Simulation summary

Task: estimate the a mean-field microkinetic model on rev-vdW-DF2 (worse than guessing on published processes) result for thermal ALD of Mo on Mo(321) from MoH2Cp2, then H2O (doses: 10 Pa for 2 s then 100 Pa for 10 s, with 5 s purges) (remark: this model missed its lab check; every site acts as a step edge in the model; the precursor already loosens a ligand as it lands; the model has no sink for the precursor's carbon, so any that stays limits growth; saturation is unsure, as dense layers rebuild the surface; self-limited growth, with solid Mo2C favoured).
Answer: net Mo GPC at 300 °C 1.3 atoms/nm²

Q: What does a mean-field microkinetic model on optB88-vdW//rev-vdW-DF2 (worse than guessing on published processes) give for thermal ALD of Mo3Si on Si-terminated Mo3Si(110) from Mo((CH3)3CN)2(N(CH3)2)2, then SiH3CH3 (doses: 10 Pa for 2 s then 100 Pa for 10 s, with 5 s purges) (remark: this model missed its lab check; growth from the precursor alone may be false; the model has no sink for the precursor's carbon, so any that stays limits growth; saturation is unsure, as dense layers rebuild the surface; no growth of Mo3Si, with solid Si3N4 favoured; that may be false, as this functional puts deposition too far uphill; the precursor alone deposits more if its residues can form a compound; not yet steady)?
A: The net Mo GPC at 300 °C is 0.081 atoms/nm² and the net Si GPC at 300 °C is 0.16 atoms/nm².

Task: estimate the a mean-field microkinetic model on rev-vdW-DF2 (worse than guessing on published processes) result for thermal ALD of MoSi2 on Si-terminated tetragonal MoSi2(112) from MoCl5, then Si3H8 (doses: 10 Pa for 2 s then 100 Pa for 10 s, with 5 s purges) (remark: this model missed its lab check; some by-products' volatility is assumed; saturation is unsure, as dense layers rebuild the surface; etching; that may be false, as this functional puts deposition too far uphill; the amount may depend on the film's assumed reach).
Answer: net Mo GPC at 200 °C -2.6 atoms/nm², net Si GPC at 200 °C -5.2 atoms/nm², net Mo GPC at 300 °C -5.0 atoms/nm², net Si GPC at 300 °C -10 atoms/nm², net Mo GPC at 400 °C -5.0 atoms/nm² and net Si GPC at 400 °C -10 atoms/nm²